Q: What does a mean-field microkinetic model on RPBE//rev-vdW-DF2 (worse than guessing on published processes) give for Cu growth on the Cu(111) surface by thermal ALD with Cu(acac)2/O2/NH3 cycles (doses: 10 Pa for 2 s then 100 Pa for 10 s then 100 Pa for 10 s, with 5 s purges, acac: acetylacetonate) (remark: this model missed its lab check; the precursor already loosens a ligand as it lands; the model has no sink for the precursor's carbon, so any that stays limits growth; saturation is unsure, as dense layers rebuild the surface; no growth of Cu, with solid Cu3N (which is unstable to its elements at 300 °C, and so stands for an impure film) favoured; that may be false, as this functional puts deposition too far uphill)?
A: The net GPC (Cu, 200 °C) is 0.00 atoms/nm².